First-principles data

We ran r²SCAN on HSE06 geometries on a pair made of substitutional oxygen on the nitrogen site and an aluminum vacancy defect in AlN (charge +1, spin 3/2, about Cs symmetry, nucleus: Al with 4 N at 1.87 to 1.88 Å, 1.88 Å from the atom with the most spin, mean of 2 alike, the higher in isotropic coupling's size of 2 such) (remark: a state with opposed spins is lower; the ground state is unsure; the isotropic part lacks core polarization) and found that its isotropic ²⁷Al hyperfine coupling a is -9.98 MHz and its axial ²⁷Al hyperfine coupling b (A∥ = a + 2b) is 0.33 MHz.
When one impact of a neutral 8 eV He atom on clean W(100) (0° off-normal, 0 K slab, initial line of flight 1.46 and 1.59 Å from two W atoms of the top layer, depth z positive into the slab from the outermost host atom) is calculated with r²SCAN molecular dynamics (remark: one trajectory, not a mean), the distance from the projectile to its nearest atom (at 24.5 fs) is 1.49 Å, the distance from the projectile to its nearest atom (at 28 fs) is 1.60 Å, the distance from the projectile to its nearest atom (at 37.1 fs) is 1.82 Å, the distance from the projectile to its nearest atom (at 44.4 fs) is 2.28 Å, the distance from the projectile to its nearest atom (at 47.9 fs) is 2.74 Å and the distance from the projectile to its nearest atom (at 54.9 fs) is 3.83 Å.
When the band of the rock of SiH3 bonded to Ge (4 modes per cell) at the reacting site after the step Si2H6(g) → SiH3* + SiH3* (at two bonded surface atoms (bare Ge and bare Ge)) on Si(110) with adsorbed H covering the rest of the surface (cell area 1.3 nm²) is calculated with PBEsol (remark: not checked against measurements; the product may have lower forms; rough, from few k-points), the infrared intensity (per cell, summed over both in-plane directions) is 4.4 km/mol.
We ran B3LYP-D4/C-PCM on the fourth transition state in the aqueous cleavage of the Si-N bond of SiH2(NH2)-NHSiH3 (a cluster model of hydrogen-rich nitride or polysilazane) by HF with H3O⁺ (3 further explicit waters, etchant at 1 mol/L, its parts already together, associative path; at this point: H transfer) and found that its Si-N distance (bond to the leaving group) is 2.061 Å and its magnitude of the imaginary frequency is 255 cm-1.
We ran r²SCAN+rVV10 on SiH3(NMe2) adsorbed on a free monolayer of WSe2 (associative (non-dissociative) adsorption at 0.66 nm⁻²) (remark: not checked against measurements) and found that its adsorption energy (negative if bound) is -0.44 eV.
We ran r²SCAN+rVV10 on (3-aminopropyl)triethoxysilane adsorbed on amorphous SiO2 with 2.1 OSiMe3 and 2.1 OH per nm² (associative (non-dissociative) adsorption at 0.69 nm⁻²) (remark: distant slab atoms move, so it may depend on the cell's size; one small patch, and a learned potential made the glass; the surface is metastable, as it has a lower form) and found that its net Bader charge on the adsorbate is 0.09 e and its vacuum level shift on adsorption is -0.43 eV.
When an O atom (bonded to 1 In and 2 Ga; 3.51 Å from the defect) at interstitial H (charge +1; as a hydroxyl; nearest metals Ga at 2.5 Å, In at 2.6 Å, Zn at 2.7 Å, Ga at 2.9 Å and Ga at 3.3 Å) in amorphous In-Ga-Zn oxide (In:Ga:Zn = 1:3:2) is calculated with r²SCAN (remark: such values missed their lab check; a learned potential made the glass), the quadrupole coupling C_Q of ¹⁷O is 5.55 MHz and the field-gradient asymmetry η is 0.14.
When the molybdenum interstitial in monoclinic HfO2 [#14] (total spin moment of 1 μB in the +3 charge state and 2 μB in the +2 charge state, with a metastable structure in the +2 charge state) is calculated with DD-r²SCAN + one-dimensional multiphonon theory with HSE06 coupling (remark: a lower electronic state was found; from an extrapolated curve; other routes probably dominate; such values missed their lab check badly, and real capture can be far faster), the direct multiphonon capture cross-section at 300 K (electron capture at charge +3) is 9.5e-21 cm².
We ran RPBE//rev-vdW-DF2 on iodine abstraction from adsorbed Al(CH3CH(CH2)CH3)2I by the aluminum-terminated (110) face of gamma-TiAl to leave Al(CH3CH(CH2)CH3)2 and I on the surface (remark: this method puts whole depositions too far uphill) and found that its reaction energy (each species adsorbed separately) is -0.16 eV.
We ran r²SCAN on Cu [Fm-3m] (in tension along [111], other stresses relaxed) (remark: past the first instability in r2SCAN) and found that its strain energy (at 22.5% tensile strain) is 252.6 meV/atom, its strain energy (at 25% tensile strain) is 292.8 meV/atom and its strain energy (at 27.5% tensile strain) is 331.9 meV/atom.
We ran harmonic transition-state theory on optB88-vdW//rev-vdW-DF2 on the elementary step SiCl2OH* + * → SiClOH* + Cl* on Mo3Si(110) with Si termination (remark: the same calculation in rev-vdW-DF2 missed its lab check on barriers) and found that its log10 of the forward rate constant in s⁻¹ (200 °C) is 8.7, its log10 of the forward rate constant in s⁻¹ (300 °C) is 9.3, its log10 of the forward rate constant in s⁻¹ (400 °C) is 9.7 and its log10 of the backward rate constant in s⁻¹ (300 °C, per site at unit coverages) is 11.4.
We ran B2GP-PLYP-D3(BJ)//ωB97X-D3(BJ) on the gas-phase ion-pair formation e⁻ + WMe5 → WMe4⁺ + CH3⁻ + e⁻ (remark: not checked against measurements) and found that its thermochemical threshold energy at 0 K is 8.35 eV.